Computed values

| compound | space group | theory | result |
|---|---|---|---|
| Pt8Pb | I4/mmm | DFT (r2SCAN) | density 20.32 g/cc; crystal binding energy relative to isolated atoms 5.38 eV atom⁻¹; DOS at the Fermi level 1.077 per eV per atom |
| GaCo$_3$FeTi$_2$Ge | P4/nmm | DFT (r2SCAN) | density 7.97 g/cc; energy above the convex hull of competing phases 39 meV/atom; crystal binding energy relative to isolated atoms 4.81 eV atom⁻¹; DOS at the Fermi level 0.28 per eV per atom |